{"formula": "CrNF", "sg": "Cmmm, no. 65", "xc": "DFT (PBEsol)", "electronic density of states near the Fermi level (within about 0.4 eV) [states/eV per atom]": 0.390, "degree of spin polarisation around EF [%]": 76.05, "highest spin moment of any atom [Bohr magnetons]": 2.014}
{"formula": "tetragonal WSi2", "sg": "I4/mmm", "xc": "r2SCAN+D3(BJ)", "electronic density of states near the Fermi level (within about 0.4 eV) [states/eV per atom]": 0.093}